Calculated properties

Crystal & Space group & System & Theory & Remark & Result \\
\hline
wz-AlN:Ca,Si with 16.7% Ca and 16.7% Si as percentages of all cation sites & - & Al32Ca8Si8N48 SQS (one configuration), (0001) film strained biaxially by +2%, homogeneous +P to -P or reverse switching through the layered hexagonal structure & HSE06 on r2SCAN+rVV10 geometries & - & computed electronic band gap (at the transition state) 3.65 eV \\
polar orthorhombic (Pca21) HfO2 with Ce on 12.5% of the cation sites & - & clamped to the polar phase's (001) plane at +2% biaxial strain, in its own lowest orientation, one quasi-random Hf28Ce4O64 cell & r2SCAN+rVV10 & - & average effective coordination number of Ce 6.7; mean bond distance of Ce to its bonded neighbours 2.280 Å; average effective coordination number of Hf 6.6; mean bond distance of Hf to its bonded neighbours 2.142 Å; average effective coordination number of O 3.3; mean bond distance of O to its bonded neighbours 2.153 Å \\
Zn_Hf point defect close to the interface of amorphous HfO2 on amorphous InGaZn4O7 & - & 8-coordinated site (all O) in amorphous HfO2, 1.9 Å away from interface 2 & HISS & one site in one model; includes a wider rearrangement of the stack; involves a charge at which the stack's own anions bond to each other; not converged with the cell's size; a charge may be bound only by the small cell; the same calculation in HSE06 missed its lab check & effective Hubbard correlation energy U of the defect at charge -1 -1.65 eV \\
elemental silicon & - & substitutional tellurium atom, q = +1, spin S = 1/2 & HSE06 (partly with r2SCAN force constants) + T-matrix & not checked against measurements; leaves out scattering by the defect's spin or reorientation; from a small supercell, whose images affect the defect strongly & lowest-lying phonon scattering resonance frequency, phase-shift derived, sharp or broad 2.4 THz \\
the gas-phase dissociative ionization e⁻ + Ge(OH)(iPr-amd) → Ge(iPr-amd)⁺ + OH + 2 e⁻ & - & iPr-amd: N,N'-diisopropylacetamidinato & B2GP-PLYP-D3(BJ)//ωB97X-D3(BJ) & not checked against measurements & thermochemical reaction threshold ΔE(0 K) 9.63 eV \\
slab model of the tetragonal Hf0.5Zr0.5O2 (101) surface (P42/nmc, free-standing, 6 cation layers) & - & indexed on a 3.6 × 3.6 × 5.2 Å cell, Hf and Zr in alternate planes, with 2 H2O taken up on each face, doped with 2 Y for Hf and 1 O vacancy per 45 Å² cell, dopants in the second cation layer at the face with the higher vacuum level before doping & r2SCAN on r2SCAN+rVV10 geometries & the same calculation in r2SCAN+rVV10 missed its lab check & E_seg(Y) relative to the slab's central layers (negative means segregation is preferred) -0.089 eV per Y \\
NiAl ALD (thermal, substrate: Al-terminated NiAl(100), pulse 1: Ni(CH2CHCH2)2, pulse 2: Al(N(CH3)2)3, pulse 3: H2) & - & doses: 10 Pa for 2 s then 100 Pa for 10 s then 100 Pa for 10 s, with 5 s purges & a mean-field microkinetic model on RPBE//rev-vdW-DF2 (worse than guessing on published processes) & this model missed its lab check; growth from the precursor alone may be false; the model has no sink for the precursor's carbon, so any that stays limits growth; no growth of NiAl, with solid C favoured; that may be false, as this functional puts deposition too far uphill; not yet steady & net Al loading per cycle at T = 400 °C 0.042 atoms/nm²; net Ni loading per cycle at T = 400 °C 0.023 atoms/nm² \\
aqueous Si(SiH3)3–Cl + H2O reaction (Si–Cl cleavage, cluster model of Si following a halogen etch) & - & no further explicit waters, etchant at 1 mol/L, direct path with no adduct & LC-ωPBE-D3(BJ)/SMD//B3LYP-D4 & this method missed its lab check & Gibbs free energy barrier at 25 °C (largest rise from the reactants or any preceding minimum) 113.4 kJ/mol; common logarithm of the transition-state theory (TST) rate per bond per second in pure water at 25 °C -7.1 \\
AlN(0001) with 75% of the surface Al atoms terminated by OH and 25% by H2O, after adsorption of 4.0 HCl/nm² & - & in-plane supercell area: 1.00 nm2 & r2SCAN+rVV10 & a rebuilt layer, which a real surface needn't reach; the polar slab has an unscreened field; the starting surface has a lower form & initial mean Bader charge of surface Al later bonded to 1 added Cl 2.52 e; mean Bader charge of surface Al bonded to 1 added Cl, after modification 2.49 e; average initial length of the Al–N back bonds left unbroken by the modification, for surface Al atoms that bond to 1 added Cl 1.895 Å; mean d(Al–N) of intact back bonds, post-modification, surface Al with 1 added Cl 1.871 Å \\
(-111) face of bare monoclinic ZrO2 & - & ordered monolayer of the amine C6H7N (R-NH2 → RNH2*, R = phenyl), 2.25 × 10¹⁴ molecules/cm², 1 per cell & r2SCAN+rVV10 on rev-vdW-DF2 geometries & this kind of calculation missed its lab check; such changes were mostly too negative & work function shift ΔΦ on coating (vacuum-level step, excluding band bending) -1.13 eV \\
amorphous In2O3 & - & O atom (bonded to 4 In; 2.80 Å from the defect) at interstitial H (charge -1; as a hydroxyl; nearest metals In at 2.6 Å, In at 2.7 Å, In at 2.8 Å, In at 2.8 Å and In at 2.9 Å) & LAK on r2SCAN geometries & such values missed their lab check; a learned potential made the glass; metals trap two of the electrons, and in HSE06 such forms are almost never as stable as charge +1; includes a lasting rearrangement of the glass & ¹⁷O C_Q -3.04 MHz \\
polar orthorhombic hafnium dioxide & Pca21, No. 29 & pair made of hafnium-site titanium and an oxygen interstitial, charge -1, spin 1/2, about C1 symmetry, nucleus: Hf with 8 O at 2.05 to 2.39 Å, 4.37 Å from the atom with the most spin & PBEsol on HSE06 geometries & this charge is never the stable one; the electron may be partly the host's own & net unpaired spin inside the atomic Voronoi polyhedron 0.014 electrons \\